{"compound": "Sr2SnSbP", "space_group": "Cm", "method": "PBEsol", "E_mix (ref. Sr₂SnSb₂ and Sr₂SnP₂, both Cmc21) [meV/atom]": 26.64}